Computed values

BN (F-43m), Cr on B's site, charge -2, spin 5/2, about Td symmetry, nucleus: N with 4 B at 1.55 to 1.59 Å, 3.0 Å from the atom with the most spin, mean of 12 alike by HSE06 hybrid DFT → isotropic part of the nitrogen-14 hyperfine tensor 1.66 MHz, ¹⁴N anisotropic hyperfine constant b (A∥ = a + 2b) 0.22 MHz, ¹⁴N quadrupole coupling constant e²qQ/h -0.18 MHz, electric field gradient asymmetry parameter 0.22, net spin within the atom's Voronoi cell 0.014 electrons, PAW-sphere s spin population of the atom 0.002 electrons
wurtzite aluminium nitride, beryllium substituting for aluminum complexed with silicon substituting for aluminum, charge +1, spin 1/2, about Cs symmetry, nucleus: N with 3 Al at 1.89 Å, with the most spin by PBEsol on HSE06 geometries → isotropic part of the nitrogen-14 hyperfine tensor 14.9 MHz, ¹⁴N anisotropic hyperfine constant b (A∥ = a + 2b) 27.8 MHz, ¹⁴N quadrupole coupling constant e²qQ/h 4.60 MHz, net spin within the atom's Voronoi cell 0.607 electrons
beta-trisilicon tetranitride, iridium interstitial, charge +1, spin 1, about S6 symmetry, nucleus: N with 3 Si at 1.76 Å and 1 Ir at 2.46 Å, 2.46 Å from the atom with the most spin, mean of 6 alike by r2SCAN on HSE06 geometries (remark: in a test radical the isotropic part was over 25% off the all-electron value) → isotropic part of the nitrogen-14 hyperfine tensor 10.4 MHz, ¹⁴N anisotropic hyperfine constant b (A∥ = a + 2b) 2.10 MHz
α-gallium mononitride, arsenic substituting for nitrogen complexed with scandium substituting for gallium, charge +2, spin 1, about Cs symmetry, nucleus: N with 4 Ga at 1.91 to 1.97 Å, 3.24 Å from the atom with the most spin, mean of 2 alike by DD-PBE0 on HSE06 geometries → isotropic part of the nitrogen-14 hyperfine tensor 3.04 MHz, ¹⁴N anisotropic hyperfine constant b (A∥ = a + 2b) 2.48 MHz, ¹⁴N quadrupole coupling constant e²qQ/h -0.46 MHz, net spin within the atom's Voronoi cell 0.095 electrons